(100)-oriented RuCuAl4 surface (space group I422), slab thickness = 11.9 Å by optB88-vdW → work function Φ 4.35 eV
Nb3V2N5 (space group Amm2), (010) surface, 14.3 Å film by PBEsol → work function Φ 4.04 eV